Calculations on NiZnSn₈ (C222) with LDA yield an average DOS within approximately ±0.2 eV of the Fermi level of 0.493 states/eV per atom.